Computed values

Calculations on the reaction of GeH4 with SiHCl3 to form GeH3SiCl3 and H2 in the gas phase with transition-state theory with Eckart tunneling on PW6B95-D3(BJ)//ωB97X-D3(BJ) (remark: not checked against measurements) yield a log10 k at 100 °C (high-pressure limit, k in cm³ molecule⁻¹ s⁻¹) of -50.0, a log10 k at 200 °C (high-pressure limit, k in cm³ molecule⁻¹ s⁻¹) of -42.4, a log10 k at 300 °C (high-pressure limit, k in cm³ molecule⁻¹ s⁻¹) of -37.3 and a log10 k at 400 °C (high-pressure limit, k in cm³ molecule⁻¹ s⁻¹) of -33.7.
Calculations on an N atom (in C12H33HfN4; bonded to H, 2 C and Hf) of reacted Hf(NEtMe)4 (turned into C12H33HfN4 (with H from the slab, on Ga and O)) on amorphous InGaZnO4 surface at a coverage of 6.9 OH per nm² (adsorbed at a surface density of 0.43 × 10¹⁴ per cm²) with r2SCAN ΔSCF on r2SCAN+rVV10 geometries (remark: its lab check passed, but had no case like this; one small patch, and a learned potential made the glass; the surface is metastable, as it has a lower form; other products may be lower) yield a N 1s core ionization energy (relative to the vacuum level of the surface with no adsorbate, calibrated using one experimental peak) of 404.42 eV.
Calculations on perovskite BaTiO3:La,Al (3 La_Ba + 3 Al_Ti per 8 f.u.) (a single unstressed quasi-random cell) with r2SCAN+rVV10 (remark: not checked against measurements) yield a formation energy relative to 0.625 perovskite BaTiO3 + 0.375 perovskite LaAlO3 of 160.7 meV per formula unit.
Calculations on the Al–Sc complex (Al(Si)–Sc(Si)) in 4H-SiC (space group #186) (charge-state-specific ground-state geometry) with HSE06 hybrid DFT (remark: the pair may not be bound; its two charges lie on unlike sites or axes; not checked against measurements) yield a (−/2−) CTL above the VBM of 1.17 eV, a pressure coefficient of the (-1/-2) transition level relative to the valence band maximum of 7 meV/GPa and a pressure derivative of the (-1/-2) level depth below the conduction-band minimum of -4 meV/GPa.
Calculations on the dissociation of adsorbed HCO into adsorbed CH and O on Si/Ti-terminated C54 TiSi2(131) (a < b < c setting) with r2SCAN+rVV10//rev-vdW-DF2 (remark: not checked against measurements) yield a reaction energy with each species adsorbed separately of -1.76 eV.
With DD-PBE0 on HSE06 geometries, we obtain for the Zr–Cu complex (Zr(Si)–Cu(i)) in α-quartz SiO2 (charge +2, spin 1/2, about C1 symmetry, nucleus: Zr with 4 O at 1.88 to 2.06 Å, part of the defect, 3.0 Å from the atom with the most spin) (remark: hardly checked against measurements for such a metal; the isotropic part lacks core polarization) a b(⁹¹Zr) (axial hf coupling, A∥ = a + 2b) of -0.23 MHz.
Calculations on the reaction Ir(acac)3(g) + 3/4 CH3OH(g) → Ir(s) + 3 Hacac(g) + 3/4 CO(g) (Hacac: acetylacetone (enol), acac: acetylacetonate) with ωB97M(2) with measured sublimation enthalpies (remark: the same calculation in ωB97M-V missed its lab check) yield an enthalpy change of the reaction at 298 K of 0.36 eV.
Calculations on the Mn–P complex (Mn(Ga)–P(N)) in wurtzite GaN (charge +2, spin 1, about C3v symmetry, nucleus: Ga with 4 N at 1.91 to 2.02 Å, 2.96 Å from the atom with the most spin, mean of 3 alike) with DD-PBE0 on HSE06 geometries (remark: the isotropic part lacks core polarization) yield a ⁶⁹Ga isotropic hyperfine coupling of 29.5 MHz and a ⁶⁹Ga anisotropic hyperfine parameter b (A∥ = a + 2b) of 2.71 MHz.
With HSE06 hybrid DFT, we obtain for an O vacancy with 2 La in place of 2 Hf beside it near the interface of orthorhombic HfO2(100) on amorphous SiO2 (0.3 Å into the orthorhombic HfO2 from interface 1) (remark: one site in one model) a total spin magnetic moment (q = -2) of 0.00 μ_B.
Calculations on one In atom on free-standing pristine monolayer h-BN, at 4% biaxial tension (at its landing site) with r2SCAN+rVV10 yield a Q_B(In) of 0.09 e, an In magnetic moment (Hirshfeld) of 0.76 μ_B, a M_tot of 1 μ_B, a shortest In-N distance of 2.90 angstrom and a shortest In-B distance of 3.17 angstrom.
Calculations on the reaction HCOOH* → COOH* + H* on Mo(110) precovered with 2.3 (EtCp) per nm² (1.75 nm² cell) with r2SCAN+rVV10//rev-vdW-DF2 (remark: not checked against measurements) yield a reaction energy with each species adsorbed separately of -0.54 eV.
With r2SCAN meta-GGA, we obtain for an In atom (bonded to 6 O; 3.30 Å from the defect) at interstitial H (charge -1; as H on metal; nearest metals In at 1.8 Å, In at 2.0 Å, In at 2.9 Å, In at 3.1 Å and In at 3.1 Å) in am-In2O3 (remark: such values missed their lab check, which had only other elements; a learned potential made the glass; usually not the lowest form at this charge; includes a lasting rearrangement of the glass) a ¹¹⁵In C_Q of 167 MHz and a quadrupolar asymmetry parameter η_Q of 0.86.
Calculations on one F atom on a free-standing trigonal-prismatic (1H) MoS2 monolayer with one missing S in each face at the closest possible spacing (landing-site geometry) with rev-vdW-DF2 on r2SCAN+rVV10 geometries yield a net spin magnetisation of 1 μ_B.
With ωB97M-V/SMD//B3LYP-D4, we obtain for hydrolytic Si–N scission by the acid H3O⁺(aq) in a SiF3-NHSi(NH2)3 cluster representing silicon nitride (3 added explicit waters, c(etchant) = 1 mol/L, along the associative path) (remark: this method missed its lab check; in ωB97M-V/SMD it lies below a neighboring minimum, so is no barrier from that side) a free energy of the hydrogen-transfer transition state TS2 with respect to the isolated reactants at 25 °C of -23.9 kJ mol⁻¹.
Calculations on the removal of one surface atom as RhI3(g) on I/Rh(111) with 8.0 I atoms nm⁻² adsorbed on the originally clean surface (lateral cell area of 0.75 nm²) with RPBE//r2SCAN+rVV10 (remark: not checked against measurements; an upper bound; r2SCAN+rVV10's magnetism here may be an artefact) yield a ΔE_removal at the most favorable site found, with any ligands drawn from the surface of 1.27 eV.
With transition-state theory on HSE06-D3(BJ)//r2SCAN+rVV10 with a ωB97M-V cluster correction, we obtain for the reaction N-SiH2(SiH3)* + NH3 → N-SiH2(NH2)* + SiH4 (co-reactant's ligand exchange; following N-H* + Si3H8 → N-SiH2(SiH3)* + SiH4; the grafted Si is bonded to one NH of the surface) on β-Si3N4(0001) with 6.0 NH2 and 6.0 NH per nm² (1.50 nm² cell) (remark: r2SCAN+rVV10 missed its lab check on barriers) a log10 of the rate constant (s⁻¹) for reaction from the adsorbed state at 300 °C of 1.1 and a log10 of the rate constant (s⁻¹) for reaction from the adsorbed state at 400 °C of 2.6.